DFT results

Rh(cyclo[CH2CH2CHCHCH2CHCHCH]) adsorbed on Rh(211) by optB88-vdW//rev-vdW-DF2 (remark: the same calculation in rev-vdW-DF2 missed its lab check) → formation energy with Rh(s), CH4(g) and H2(g) as reference states 6.04 eV
an interstitial H2 molecule in amorphous In-Ga-Zn oxide (In:Ga:Zn = 1:1:2) by DFT (r2SCAN) (remark: a learned potential made the glass; not checked against measurements) → standard deviation σ over sites neighbouring voids of the smallest single-jump energy barrier for H2 to form a metal–hydrogen bond and an OH group in the 0 charge state 0.09 eV, SD of the minimum one-step H2 hopping barrier across sites bordering voids (charge state 0) 0.45 eV
RuHCl(CO)3* → RuCl(CO)3* + H* on Ru(0001) by rev-vdW-DF2 (remark: this method missed its lab check; a ligand is bound by another atom than usual) → reaction barrier measured from the adsorbed reactant 0.30 eV
rutile SnO2, Se on the O site (Se_O) by hybrid DFT (HSE06) (remark: this charge state isn't settled) → shortest Se–O bond length, q = +6 1.69 angstrom, off-center distance of the Se dopant, charge state +6 1.65 angstrom, shortest Se–O bond length, q = +4 1.74 angstrom, off-center distance of the Se dopant, charge state +4 1.62 angstrom, shortest Se–Sn bond length, q = 0 2.37 angstrom, off-center distance of the Se dopant, charge state 0 0.62 angstrom
hexagonal GaN, Ar at an interstitial site (Ar_i) by r²SCAN with HSE06 band edges (remark: the carriers may be the host's own; a lower state may be missing) → ZPL position for electron capture by a center of charge +1 1.75 eV, relaxation energy E_rel (electron capture, initial charge +1) 0.92 eV, ⟨ħω⟩ (e⁻ capture, initial q = +1) 63 meV, Huang–Rhys factor S (lower bound, electron capture, q = +1) 14.6, classical barrier for nonradiative electron capture in the +1 charge state 0.18 eV, luminescence band width at 300 K for capture of an electron by the defect with charge +1 0.62 eV
ferroelectric NbLiO3, As on the Li site (As_Li), with the pure elements as reservoirs by rev-vdW-DF2 with HSE06 band edges (remark: not checked against measurements) → defect formation energy E^f for a mid-gap Fermi level 1.89 eV, ground-state defect charge for EF − EV = Eg/2 4 e
Zr(NMe2)4 adsorbed on a free monolayer of MoS2, with one top S in 16 missing, coverage 0.72 per nm², intact by RPBE-D3//r²SCAN+rVV10 (remark: not checked against measurements; the gap nearly closes, so it's sensitive to the cell and method; a bond of the surface opens) → adsorption energy, defined as E(adsorbate/surface) − E(surface) − E(free adsorbate) -0.97 eV
an isolated pair of neutral Nb and Bi atoms, lowest electronic state found, relative to the separate atoms by scalar-relativistic r²SCAN (remark: not checked against measurements) → interaction potential at an internuclear distance of 0.4 Å 7794.2 eV, interaction potential at an internuclear distance of 0.45 Å 5455.3 eV, interaction potential at an internuclear distance of 0.5 Å 3919.4 eV, interaction potential at an internuclear distance of 0.6 Å 2174.8 eV, interaction potential at an internuclear distance of 0.7 Å 1276.1 eV, interaction potential at an internuclear distance of 0.8 Å 764.2 eV
dissociation of adsorbed MoOCl4 into adsorbed MoOCl3 and Cl on Cl-precovered Mo(110) (8.0 Cl atoms per nm²), 1.12 nm² cell by optB88-vdW//rev-vdW-DF2 (remark: the same calculation in rev-vdW-DF2 missed its lab check on clean surfaces' barriers; the layer rearranges into a higher form than its reference, and a lower one may exist; only an estimate, as no saddle converged; it binds differently on the clean surface; the clean surface's value is doubtful) → change in apparent activation energy relative to the clean surface, both measured from the gas phase 4.82 eV
pristine NiAl (110) facet, Cl atom (bonded to Al, and to Al of the surface; one of 2 alike) of intact adsorbed AlMeCl2, coverage 1.08 per nm² by RPBE ΔSCF on r²SCAN+rVV10 geometries (remark: not checked against measurements) → core-level Cl 2p3/2 binding-energy shift (relative to Cl bonded to Al in gaseous AlMeCl2, after adding the adsorbate-free surface's work function) -2.30 eV
gas-phase reaction Ti(N(CH3)2)3Cp → Ti(CH3NCH2)(N(CH3)2)Cp + HN(CH3)2 by r²SCAN-D4//PBE0-D3(BJ) (remark: not checked against measurements) → molar enthalpy of reaction at 298 K 162.7 kJ/mol
clean copper (111) surface, reaction Ru(dmbd)(CO)3 → Ru(CO)3* + dmbd* (Ru(dmbd)(CO)3 = tricarbonyl(2,3-dimethylbutadiene)ruthenium) at a full inhibitor layer of 3-hexyne (bound by hexyne → C6H9* + ½ H2; 2.7 per nm²), less one molecule per cell,, 1.48 nm² cell, gas at 10 Pa by transition-state theory on optB88-vdW//r²SCAN+rVV10 (remark: not checked against measurements; a by-product's leaving isn't counted; an unconfirmed saddle; the inhibitors move aside, over an unknown barrier; the product can fall back, so it assumes a further step that takes 1 s; with estimated vibrations) → log10 of the net rate per site in s⁻¹ at 150 °C, ignoring competing reactions -9.4, log10 of the net rate per site in s⁻¹ at 250 °C, ignoring competing reactions -8.3, log10 of the net rate per site in s⁻¹ at 350 °C, ignoring competing reactions -7.7
the aqueous cleavage of the Si-O bond of Si(OH)3-OSiH3 (a cluster model of SiO2) by F⁻, no further explicit waters, etchant at 1 mol/L, associative path by DLPNO-CCSD(T)/CBS//B3LYP-D4 plus ωB97M-V/SMD solvation (remark: this method missed its lab check; the change with temperature is unreliable; with so few waters the separated reactants lie too high, so the etchant seems too reactive) → log10 k (Eyring, per bond, k in s⁻¹, 80 °C, 1 M etchant) 6.6
interstitial B at the (211) twin boundary in C11b WSi2, one solute atom per 0.85 nm² by RPBE (remark: not checked against measurements) → interstitial segregation energy from bulk WSi2 at the lowest-energy segregation site (negative if exothermic) -1.91 eV
non-crystalline In–Ga–Zn oxide with [In]:[Ga]:[Zn] = 2:1:1, O atom (neighbours Ga at 1.82 Å (which has 4 O), Zn at 1.91 Å (4 O), In at 2.18 Å (6 O)), defect-free, quenched sample 3, 1 eV broadening, energy scale calibrated to ZnO's measured peak by r²SCAN with a full core hole (remark: not checked against measurements; a learned potential made the glass) → O K-edge absorption cross section at the 1st of 3 peaks 0.89 Mb, O K-edge XAS intensity at the top of peak 2 of 3 (as a cross section) 0.94 Mb, maximum cross-section of the 3rd of 3 peaks in the O K-edge absorption spectrum 0.41 Mb
a-InGaZnO4, In atom (neighbours O at 2.08, 2.10, 2.13, 2.23 and 2.27 Å; nearest metal Ga at 3.04 Å; 2.17 Å from the defect) at an O vacancy (charge +1; the missing O was bonded to 3 In and 1 Zn; nearest metals Zn at 1.8 Å, In at 2.2 Å, In at 2.4 Å, In at 2.5 Å and Zn at 3.0 Å) by HSE06 on r²SCAN geometries (remark: not checked against measurements; a learned potential made the glass; this method's Ga and In couplings were 30 to 70% too small in two measured radicals; the isotropic part lacks core polarization; this form is never the stable one in HSE06) → ¹¹⁵In isotropic hyperfine coupling constant 754 MHz, smallest-magnitude eigenvalue of the In-115 hyperfine matrix 706 MHz, ¹¹⁵In hyperfine interaction along the principal axis of second-strongest coupling 712 MHz, ¹¹⁵In A-tensor principal value (largest by absolute value) 844 MHz
the gas-phase ligand exchange Pt(MeCp)(CH3)3 + Si2H6 → PtH(MeCp)(CH3)2 + CH3SiH2SiH3 by transition-state theory with Eckart tunneling on PW6B95-D3(BJ)//ωB97X-D3(BJ) (remark: not checked against measurements; part of the path wasn't followed, so the barrier may be higher) → base-10 logarithm of the limiting high-pressure rate constant k∞ in cm³ molecule⁻¹ s⁻¹ at 100 °C -34.3, base-10 logarithm of the limiting high-pressure rate constant k∞ in cm³ molecule⁻¹ s⁻¹ at 200 °C -30.3, base-10 logarithm of the limiting high-pressure rate constant k∞ in cm³ molecule⁻¹ s⁻¹ at 300 °C -27.6, base-10 logarithm of the limiting high-pressure rate constant k∞ in cm³ molecule⁻¹ s⁻¹ at 400 °C -25.7
potassium–molybdenum neutral-atom pair in isolation, lowest electronic state found, relative to the separate atoms by scalar-relativistic PBE0 (remark: not checked against measurements) → interaction potential at an internuclear distance of 0.25 Å 8523.5 eV, interaction potential at an internuclear distance of 0.3 Å 5637.9 eV, interaction potential at an internuclear distance of 0.35 Å 3919.7 eV, interaction potential at an internuclear distance of 0.4 Å 2714.7 eV, interaction potential at an internuclear distance of 0.45 Å 1940.6 eV, interaction potential at an internuclear distance of 0.5 Å 1432.0 eV
NH3/β-Si3N4(0001) with 6.0 NH2 and 6.0 NH per nm², coverage 0.67 per nm², intact by RPA@PBEsol//r²SCAN+rVV10 (remark: not checked against measurements) → adsorption energy, defined as E(adsorbate/surface) − E(surface) − E(free adsorbate) -0.16 eV
TiN(111) having a complete layer of O at the next N positions with H on one O in three, as against amorphous HfO2 with 6.7 OH/nm², initial uptake of tetrakis(dimethylamido)hafnium after the inhibitor acetylacetone (enol) (100 Pa; a layer with a one-molecule gap in each cell wherever it stays), precursor at 10 Pa by transition-state theory on rev-vdW-DF2//r²SCAN+rVV10 (no better than guessing on published processes) (remark: this method missed its lab check on sticking probabilities; first steps on ideal surfaces, not a film's selectivity; one patch of a glass that a learned potential made; the limits are for a further step that takes 1 s or no time; this approach missed its lab check on selectivity; uptake on HfO2 is rough; uptake on oxidised TiN is rough) → lower limit of log10 of the uptake rate on oxidized TiN over that on HfO2 at 150 °C 10.9, lower limit of log10 of the uptake rate on oxidized TiN over that on HfO2 at 250 °C 10.8, upper limit of log10 of the uptake rate on oxidised TiN over that on HfO2 at 150 °C 20.4, upper limit of log10 of the uptake rate on oxidised TiN over that on HfO2 at 250 °C 18.5
gas-phase reaction GaCl2(dmp) → GaCl2 + dmp, dmp: 3-dimethylaminopropyl by a collision-limit estimate on CCSD(T)//PBE0-D3(BJ) (remark: not checked against measurements) → log10 k∞ (s⁻¹), upper bound, 200 °C -25.4, log10 k∞ (s⁻¹), upper bound, 300 °C -17.3, log10 k∞ (s⁻¹), upper bound, 400 °C -11.6
O vacancy near the amorphous HfO2/amorphous SiO2 interface, 0.8 Å into the amorphous SiO2 from interface 1, total charge +1, reaction: H in the O vacancy → the vacancy + H on a nearby anion by DFT (r2SCAN) (remark: one path at one site in one model; only H's modes are counted; not checked against measurements) → ΔZPE of the forward barrier for H -0.100 eV, change in forward barrier height due to zero-point energy, deuterated -0.071 eV, ZPVE correction to the reverse reaction barrier with H -0.157 eV, ZPE correction to the reverse activation energy (D) -0.111 eV, ZPE correction to ΔE_rxn with ordinary hydrogen (protium) 0.057 eV, difference in zero-point energy between products and reactants, with deuterium 0.040 eV
gas-phase reaction SiH4 + HI → SiH3I + H2 by ωB97X-D3(BJ) → activation entropy ΔS‡ at 298 K and 1 bar for the singlet pathway from isolated reactants -113.6 J/(mol K), ZPE(TS) − ΣZPE(isolated reactants) for the singlet path 7.0 kJ/mol
NbSi2 (P6_222, #180), free-standing (0001) slab, 0.22 nm thick,, 1 atomic layer, 300 K, current along [10-10] by RPBE on rescaled r²SCAN geometries (remark: not checked against measurements) → width-normalized ballistic conductance 5.20 G₀/nm, G_ballistic/A 1.82 ×10¹⁵ S/m², ballistic conductance per area normalized to the bulk value 5.32, σ/σ_bulk in the constant relaxation time approximation with τ = τ_bulk 8.25, relative contribution of the majority spin channel to the total ballistic conductance 51 %